DFT results

According to r2SCAN+U, Y2Ni2Te3O12 (C2/m) has a formation enthalpy of -1.8 eV atom⁻¹.
At the r2SCAN level, BeGa2SiN4 (Pc) shows a formation enthalpy of -1.0 eV atom⁻¹.
At the r2SCAN level, Sr2NbMoO6 (P21/c) shows a formation enthalpy of -2.9 eV atom⁻¹.
According to r2SCAN+U, Mo2O5 (Pmmn) has a formation enthalpy of -1.9 eV atom⁻¹.
At the r2SCAN+rVV10 level, TiSiOF6 (P-1, no. 2) shows a formation enthalpy of -3.5 eV atom⁻¹.
According to r2SCAN, NdYSc2O6 (Ibca, no. 73) has a formation enthalpy of -3.7 eV atom⁻¹.
At the r2SCAN+rVV10 level, InSiS (P2/m, no. 10) shows a formation enthalpy of -0.4 eV atom⁻¹.
According to r2SCAN+U, CaYTi2O6 (Pc, no. 7) has a formation enthalpy of -3.5 eV atom⁻¹.
At the r2SCAN+rVV10 level, selenium monoxide (P1, no. 1) shows a formation enthalpy of -0.5 eV atom⁻¹.
According to r2SCAN, Ba2Ge2Bi (P63/mmc, no. 194) has a formation enthalpy of -0.7 eV atom⁻¹.
According to r2SCAN, cubic antiperovskite La3AlN has a formation enthalpy of -0.9 eV atom⁻¹.
According to r2SCAN, MnRu3Ge6 (P-4c2, no. 116) (spin polarization neglected) has a formation enthalpy of -0.2 eV atom⁻¹.
When Mg2SiO4 (Fd-3m) is measured, the formation enthalpy is -513.3 kcal/mol (spinel, 298 K). According to r2SCAN+rVV10, spinel magnesium orthosilicate has a formation enthalpy of -3.1 eV atom⁻¹.
At the r2SCAN level, Hf2SiN4 (P-3m1, no. 164) shows a formation enthalpy of -1.5 eV atom⁻¹.
According to r2SCAN, Fe2AlSn (P6/mmm) has a formation enthalpy of 0.0 eV atom⁻¹.
At the r2SCAN+rVV10 level, Pd2S (P21212, no. 18) shows a formation enthalpy of -0.3 eV atom⁻¹.
At the r2SCAN+rVV10 level, ZnSnS (Pmm2, no. 25) shows a formation enthalpy of -0.6 eV atom⁻¹.
At the r2SCAN level, InSnTe (R-3m, no. 166) shows a formation enthalpy of -0.3 eV atom⁻¹.
According to r2SCAN, Sr2MgAlN3 (P212121, no. 19) has a formation enthalpy of -1.1 eV atom⁻¹.
According to r2SCAN+rVV10, La2BiS5 (P-1) has a formation enthalpy of -1.7 eV atom⁻¹.
According to r2SCAN+U, K2Fe2O3 (P21/c, no. 14) has a formation enthalpy of -1.5 eV atom⁻¹.
At the r2SCAN+rVV10 level, Sn2Ge2Sb5 (P-3m1) shows a formation enthalpy of 0.0 eV atom⁻¹.
According to r2SCAN, Rb5ZnGeBr3 (Pmma, no. 51) has a formation enthalpy of -1.2 eV atom⁻¹.
According to r2SCAN, Zn2N (R-3m) has a formation enthalpy of 0.0 eV atom⁻¹.